Computed values

compound  space group  system  method  remark  result  measured
Sn6Co4Mg  #121  (001) slab, 4.7 Å thick film  LDA  doubtful: it includes the strain energy of another functional's geometry  surface energy 1.53 J/m²  -
Al5Mo  #167  magnesium incorporated on the molybdenum sublattice (Mg_Mo), site fraction 1/8  r2SCAN+D3(BJ)-ATM+SOC  -  density of states within about 0.4 eV of the Fermi level 0.287 states/eV per atom  -
RhIrY2  #225  platinum incorporated on the iridium sublattice (Pt_Ir), site fraction 1/8  r2SCAN+SOC  -  substitution energy -0.77 eV  -
MoNiSrBaO6  #216  -  PBEsol+U  doubtful: it includes the strain energy of another functional's geometry  energy of mixing from Ba2NiMoO6 and Sr2NiMoO6 in the Fm-3m structure 5.504 meV/atom  -
antipolar orthorhombic HfO2  -  (010) slab, 15.0 Å thick film  HISS+SOC  -  computed smallest direct gap 6.172 eV  bulk HfO2 (phase not stated): smallest direct gap 5.9 eV
Al6FeSi2  #189  (10-10) slab, 11.5 Å thick film  BEEF-vdW  -  density of states within about 0.2 eV of the Fermi level 0.273 states/eV per atom  -
Ga3InTeSe3  #1  arsenic incorporated on the selenium sublattice (As_Se) (site 6 of 6), site fraction 1/12  rVV10  -  lattice constant a 4.024 Å; lattice constant b 6.942 Å; lattice constant c 16.55 Å; mean distance from the doped site to its 3 nearest neighbours 2.616 Å; change in volume per atom -0.766 %  -
Sr2LiAg3Al2Se8  P2  -  TASK  -  density of states within about 0.4 eV of the Fermi level 0.273 states/eV per atom  -